Simulation summary

We ran optB88-vdW on the point defect As<sub>Sn</sub> (next to 2 Ge and 2 Sn) in Sn<sub>2</sub>GeSi (Pmm2, no. 25) (biaxial ε<sub>∥</sub> = +0.5% on (001) ≡ {001}_tet, 25% As) and found that its density of electronic states g(E) within roughly 0.4 eV on either side of the Fermi level is 0.320 states/eV per atom.